DFT results

Task: estimate the r2SCAN+rVV10 result for bilayer WS₂ (0° twist, halfway between AbA BcB and AbA CaC) (stacking read from the bottom up, capitals denote anions, electrostatically doped in a symmetric double-gate geometry, carrier temperature 300 K, ions clamped) (remark: not checked against measurements).
Answer: ΔFel relative to AbA BcB stacking (nh = 3×10¹³ cm⁻²) 14.58 meV per unit cell, ΔFel relative to AbA BcB stacking (nh = 1×10¹³ cm⁻²) 14.12 meV per unit cell, ΔFel relative to AbA BcB stacking (nh = 0.3×10¹³ cm⁻²) 13.90 meV per unit cell, electronic free energy relative to AbA BcB stacking with no carriers 13.79 meV per unit cell, electronic free energy relative to AbA BcB stacking at an electron density of 0.3×10¹³ cm⁻² 13.81 meV per unit cell and electronic free energy relative to AbA BcB stacking at an electron density of 1×10¹³ cm⁻² 13.81 meV per unit cell

Q: What does r2SCAN+rVV10 give for a free-standing (011) film of 8 cation layers cut from polar orthorhombic (Pca21) ZrO2 (polar axis c, bare, faces named by its polarization as cut) (remark: not checked against measurements; the film left that phase as it relaxed, and what it became depends on the search)?
A: The ⟨M–O⟩ bond length of 3-coordinated O at the positive polar (P⁺) termination is 2.16 Å and the mean Bader charge qB of μ_3-O at the surface on the positive side of the polarization is -1.32 e.

Task: estimate the ωB97M-V//ωB97X-D3(BJ) result for dissociative electron capture by gaseous BFI to give BI + F⁻ (remark: not checked against measurements).
Answer: thermodynamic threshold (T = 0 K) 2.28 eV

Task: estimate the ωB97M-V/SMD//B3LYP-D4 result for the aqueous cleavage of the Si-Si bond of SiH2(OH)-Si(SiH3)2GeH3 (a cluster model of SiGe) by water (3 further explicit waters, in pure water, direct path with no adduct) (remark: this method missed its lab check; the change with temperature is unreliable).
Answer: overall free-energy barrier ΔG‡ (80 °C, largest climb from the reactants or any earlier minimum) 86.5 kJ mol⁻¹, log10(k_Eyring/s⁻¹) per bond at 80 °C in pure water 0.1, overall free-energy barrier ΔG‡ (160 °C, largest climb from the reactants or any earlier minimum) 100.5 kJ mol⁻¹ and log10(k_Eyring/s⁻¹) per bond at 160 °C in pure water 0.8

Q: What does LDA give for a bilayer of α-In2Se3-type In2S3 (fourfold side down) on α-In2Se3-type In2S3 (fourfold side up) midway between AcBbA BcCaB and AcBbA CaAbC stacking (stacking read from the bottom up, capitals denote anions, electrostatically doped in a symmetric double-gate geometry, carrier temperature 300 K, ions clamped) (remark: not checked against measurements)?
A: The electronic free energy relative to AcBbA BcCaB stacking with 3×10¹³ electrons per cm² is 20.14 meV per unit cell.

Q: What does ωB97X-D3(BJ) give for gaseous RuF2Cl2⁻ (quartet, anion of: dichlorodifluororuthenium)?
A: The net Hirshfeld charge on the Ru atom is 0.45 e, the Hirshfeld net atomic charge on each fluorine is -0.34 e, the Hirshfeld net atomic charge on each chlorine is -0.38 e, the Hirshfeld atomic spin population of ruthenium is 2.47, the Hirshfeld spin population ρ_spin of each F is 0.15 and the Hirshfeld spin population ρ_spin of each Cl is 0.12.

Q: What does r2SCAN+rVV10 give for a bilayer of α-In2Se3 (fourfold side up) on α-In2Se3 (fourfold side down) with its upper layer shifted 5/12 of the cell's long diagonal from AbBcA AcBbA stacking (under a vertical pressure of 0.5 GPa, sites lettered from the bottom, anions in capitals, AbBcA BaCcB is at 1/3) (remark: not checked against measurements; a layer's own planes slip at some shifts, so it may keep its form only by symmetry)?
A: The energy (enthalpy) relative to AbBcA BaCcB stacking is 13.63 meV per unit cell, the interlayer spacing d (between the facing atomic planes) is 3.023 Å and the electrostatic potential jump from the vacuum below to the vacuum above is 25.8 mV.

Q: What does PBE0-D3(BJ) give for the gas-phase reaction Al(C2H5)I2 → AlI2 + C2H5 (remark: not checked against measurements)?
A: The ΔrH(298 K) is 295.0 kJ mol⁻¹ and the ΔS_rxn (298 K, 1 bar) is 179 J/(mol K).

Q: What does transition-state theory on optB88-vdW//r2SCAN+rVV10 give for Hf(NO3)4 adsorbed on a full inhibitor layer of bis(dimethylamino)dimethylsilane (bound by SiMe2(NMe2)2 → SiC4H12N* + C2H6N*; 1.3 per nm²) on bare (110) face of tungsten (10 Pa gas pressure, 1.48 nm² cell) (remark: not checked against measurements; the adsorbed precursor is ionized, so this holds only at about one per cell; with estimated vibrations)?
A: The log10 of the equilibrium fractional coverage by the intact molecule at 250 °C, ignoring reactions is -3.7.

Q: What does r2SCAN with HSE06 band edges give for a substitutional beryllium impurity at the magnesium site in magnesium oxide (MgO) (Fm-3m) (at the chemical-potential limit giving the lowest formation energy, Δμ(Be) = -0.01 eV, Δμ(Mg) = 0 eV (elemental references)) (remark: not checked against measurements)?
A: The charge-state 0 formation energy (EF at the VB maximum) is 1.74 eV and the defect formation energy E^f for a mid-gap Fermi level is 1.74 eV.

Task: estimate the r2SCAN+rVV10 result for Hf(NEt2)4 adsorbed on hydroxylated α-Al2O3(0001), with 15.3 bridging OH per nm² (coverage 0.73 per nm², intact) (remark: not checked against measurements).
Answer: E_slab+ads − E_slab − E_ads,free -1.26 eV

Task: estimate the HSE06 + Boltzmann transport with a constant relaxation time result for H₅Li₄Rh (I4/mmm) (structure optimized with r2SCAN) (remark: the same calculation in r2SCAN missed its lab check on Hall coefficients for a constant mean free path).
Answer: low-field ordinary Hall constant at 295 K for a field applied along the a direction (positive if hole-like) -0.928 ×10⁻¹⁰ m³/C, initial slope dρ_H/dB of the ordinary Hall resistivity at 295 K for B ∥ c (negative if electron-like) -6.40 ×10⁻¹⁰ m³/C and orientationally averaged weak-field ordinary Hall coefficient at 295 K -2.75 ×10⁻¹⁰ m³/C